| Compound | Space group | Functional | Remark | Energy of mixing from CsTl2NbTe4 and CsIn2NbTe4 in the I-42m structure [meV/atom] |
|---|---|---|---|---|
| NbInTlCsTe4 | I222, no. 23 | LAK | doubtful: it includes the strain energy of another functional's geometry | -4.039 |